Crystal, Space group, Theory, Remark, Energy of mixing from SbSe2 and BiSe2 in the C2/m structure [meV/atom]
triclinic Bi3SbSe8, P1, HSE06+D3, doubtful, 0.973